monoclinic ZrO2 in P21/c, F on O's site next to Si on Zr's site, charge 0, spin 1/2, on the O site with 4 Zr at a mean 2.21 Å, about C1 symmetry, nucleus: O with 3 Zr at 2.08 to 2.18 Å, 2.67 Å from the atom with the most spin; DD-PBE0 on HSE06 geometries (remark: this charge is never the stable one); ¹⁷O isotropic hyperfine coupling constant: -26.1 MHz; electron–nuclear dipolar coupling constant T for ¹⁷O (A∥ = A_iso + 2T): -3.69 MHz; ¹⁷O quadrupole coupling constant: 0.85 MHz; ∫(ρ↑ − ρ↓) dV over the atom's Voronoi cell: 0.040 electrons
o-hafnium(IV) oxide in Pca21, orthorhombic, N_O–N_O complex, charge -1, spin 1/2, on the O site with 3 Hf at a mean 2.10 Å and the O site with 4 Hf at a mean 2.18 Å, about C1 symmetry, nucleus: O with 3 Hf at 2.05 to 2.13 Å, 2.81 Å from the atom with the most spin; r2SCAN on HSE06 geometries (remark: this charge is never the stable one; the electron may be partly the host's own; in a test radical the isotropic part was over 25% off the all-electron value); ¹⁷O isotropic hyperfine coupling constant: -10.3 MHz; electron–nuclear dipolar coupling constant T for ¹⁷O (A∥ = A_iso + 2T): -4.31 MHz